Computed values

According to r²SCAN+rVV10, C7H4BrN in P2_1/c, #14 has a Br 4p electron count per atom (filled states) of 5.0 and an occupied Br 4p band centre relative to the VBM of -1.97 eV.
According to r²SCAN+rVV10, ZrCuAgTe3 in C2/m, #12 has an elastic stiffness C44 of 14.7 GPa, an elastic stiffness C55 of 24.3 GPa, an elastic stiffness C66 of 21.5 GPa, an elastic stiffness C15 of 8.8 GPa, an elastic stiffness C25 of 5.8 GPa and an elastic stiffness C35 of 7.5 GPa.
At the r2SCAN meta-GGA level, PbGeF6 in R-3, #148 shows a volume per atom of 14.8 Å³ per atom.
At the r²SCAN+U level, NpSr2K2O6 in C2/m, #12 shows an on-site magnetic moment m_Np of 1.07 μ_B.
At the r2SCAN meta-GGA level, Zn2Rh2CoFeTa2 in P-4m2, #115 shows an orbital-resolved DOS at EF for Ta 5d (eV⁻¹ per Ta atom) of 0.40, an orbital-resolved DOS at EF for Fe 3d (eV⁻¹ per Fe atom) of 0.90, an orbital-resolved DOS at EF for Co 3d (eV⁻¹ per Co atom) of 0.22, an orbital-resolved DOS at EF for Rh 4d (eV⁻¹ per Rh atom) of 0.32 and an orbital-resolved DOS at EF for Zn 3d (eV⁻¹ per Zn atom) of 0.010.
According to r2SCAN meta-GGA, AlRh6Sc5 in Immm, #71 has a ⟨V_Bader⟩(Sc) of 9.8 Å³, a ⟨V_Bader⟩(Rh) of 22.3 Å³ and a ⟨V_Bader⟩(Al) of 8.2 Å³.
At the r2SCAN meta-GGA level, Ga2Pd7Hf in I4/mmm, #139 shows an unscreened free-electron (Drude) plasma energy of 3.32 eV, a minimum unscreened ħω_p over polarizations of 2.40 eV, a total solar absorptance of an opaque surface of 42 %, a light transmittance τv of a 10 nm layer of 15 %, an energy width ΔE of the hyperbolic window of 0.00 eV and an absorptive part ε2 of the interband dielectric function averaged from 800 to 2500 nm of 28.
According to r2SCAN meta-GGA, Rh4ZrMg3 in P4/mmm, #123 has an absorptive part ε2 of the interband dielectric function averaged from 800 to 2500 nm of 31.